First-principles data

| crystal | case | method | remark | orders of magnitude by which uptake on W(110) is faster than on SiO₂ at 250 °C |
|---|---|---|---|---|
| bare W(110) versus amorphous SiO2 with 4.1 OH per nm² | initial uptake of TaCl5 after the inhibitor (dimethylamino)trimethylsilane (100 Pa; a full layer wherever it stays), precursor at 10 Pa | transition-state theory on optB88-vdW//r²SCAN+rVV10 (no better than guessing on published processes) | r2SCAN+rVV10 missed its lab check on sticking probabilities; first steps on ideal surfaces, not a film's selectivity; one patch of a glass that a learned potential made; the slab has a lower form; this approach missed its lab check on selectivity; uptake on W(110) is rough | 10.8 |